Computed values

TiTa3Co7Cu (P3m1)
functional: DFT (r2SCAN)
remark: doubtful: it includes the strain energy of another functional's geometry
formation energy: -0.08 eV per atom

Zr2Pt2Se5Te3 (Pm)
functional: r2SCAN+rVV10
shortest distance from Se to its first shell of neighbours: 2.539 Å
longest distance from Se to its first shell of neighbours: 2.809 Å

CoAsO4 (Pnc2)
functional: rev-vdW-DF2
remark: doubtful: two programs disagree under rev-vdW-DF2
hole mass (harmonic mean over directions): 2.762 m_e
energy relative to the P2/m structure: 0.50 meV/atom

Ti5Mo4Fe (P4/mmm)
functional: PET-OMat-S (machine-learned potential)
formation energy: -0.09 eV per atom

TiTaPt2AlCu3 (Pmm2), -3% biaxial strain in the (001) plane
functional: MACE-MPA-0 (machine-learned potential)
energy relative to the unstrained cell: 14.35 meV/atom
mean in-plane stress, positive in tension: -5.553 GPa

Sn4TiSSe9 (P3m1)
functional: r2SCAN+rVV10
lowest optical phonon at the zone centre (negative if imaginary): 12.36 cm⁻¹

WTiTe4 (Cm)
functional: rVV10
density of states within about 0.2 eV of the Fermi level: 0.699 states/eV per atom

C5H4N2O2 (P21/m)
functional: DFT (PBEsol)
calculated band gap: 2.65 eV

Co2Ni2Cu3 (Imm2), pressure: 16 GPa
functional: DFT (PBEsol)
longest distance from Ni to its first shell of neighbours: 2.447 Å
change in volume: -6.472 %

TiCoGe (P63/mmc)
functional: DFT (r2SCAN)
volume: 13.2 Å³ per atom

In2ZrSe3 (P21/m), under biaxial strain of +2.4% in the (010) plane, other dimensions fixed
functional: rev-vdW-DF2
energy relative to the unstrained cell: 5.291 meV/atom
mean in-plane stress, positive in tension: 1.207 GPa

As2STe2 (P2/m), lattice fixed to that of Sb2STe2
functional: BEEF-vdW
remark: doubtful: the gap is so narrow that the bands may be crossed or inverted
calculated band gap: 0.14 eV